Simulation summary

tetragonal MgPd<sub>5</sub>P in P4/mmm
functional: DFT (PBEsol)
cell volume per atom: 14.8 Å³/atom